{"formula": "BaSr3Bi2O", "sg": "I4mm", "case": "(107) surface, Bi-terminated, with Ba, Sr, O (out of SrO) and Sr beneath and, on the other side, Bi-terminated, with Sr (out of SrO) and Sr beneath", "xc": "r2SCAN+rVV10", "average surface formation energy [J m⁻²]": 0.78, "average isotropic surface stress (positive = tensile) [N/m]": 0.3}
{"formula": "Mn2Al9", "sg": "P21/c", "case": "(010) surface, Al-terminated, with Al and MnAl beneath and, on the other side, Al-terminated, with MnAl beneath", "xc": "r2SCAN", "average surface formation energy [J m⁻²]": 1.32, "average isotropic surface stress (positive = tensile) [N/m]": 0.0}